First-principles data

## the reaction C2H6* → C2H5* + H* on Ir(111)
rev-vdW-DF2 results
remark: not checked against measurements
reaction energy at infinite separation of the adsorbed species: -0.17 eV

## surface reaction Al(CH3)3* + TiCl4* ⟶ Al(CH3)3Cl* + TiCl3* on the Al-terminated Al3Ti(110) slab
RPBE//rev-vdW-DF2 results
remark: this method puts whole depositions too far uphill
reaction energy at infinite separation of the adsorbed species: 0.28 eV

## Langmuir–Hinshelwood reaction HCl(a) + O(a) → OH(a) + Cl(a) on the Si-terminated (011) face of PtSi (Miller indices for b < a < c)
r2SCAN+rVV10//rev-vdW-DF2 results
remark: not checked against measurements; the surface itself rearranges
reaction energy at infinite separation of the adsorbed species: -2.66 eV

## clean Cu(111) surface, reaction Ru(EtCp)2 → C14H17Ru* + H* (by C-H scission; Ru(EtCp)2 = bis(ethylcyclopentadienyl)ruthenium) at a full inhibitor layer of 3-hexyne (bound by hexyne → C6H9* + ½ H2; 2.7 per nm²), 1.48 nm² cell
rev-vdW-DF2//r2SCAN+rVV10 results
remark: not checked against measurements; the inhibitors move aside, over an unknown barrier
reaction energy from the separated reactants to the adsorbed products: 0.64 eV

## elementary step *BN → *B + *N on the Al/Co-terminated (110) surface of CoAl
r2SCAN+rVV10//rev-vdW-DF2 results
remark: not checked against measurements; the slab's lower magnetic state isn't used
reaction energy at infinite separation of the adsorbed species: 0.00 eV

## clean Ru(0001) surface, reaction MoO2Cl2 → MoO2Cl* + Cl* at a full inhibitor layer of pyridine (bound by pyridine → pyridine*; 2.5 per nm²), 1.57 nm² cell
rev-vdW-DF2//r2SCAN+rVV10 results
remark: not checked against measurements; the inhibitors move aside, over an unknown barrier
reaction energy from the separated reactants to the adsorbed products: -2.60 eV

## CHC* → C2* + H* on the Si-terminated NbSi2(10-12) surface
optB88-vdW//rev-vdW-DF2 results
remark: not checked against measurements
reaction energy at infinite separation of the adsorbed species: 0.74 eV

## elementary step acacH* → acac* + H* on the (111) surface of rhodium, Hacac: acetylacetone (enol), acac: acetylacetonate
RPBE//rev-vdW-DF2 results
remark: not checked against measurements
reaction energy at infinite separation of the adsorbed species: -0.06 eV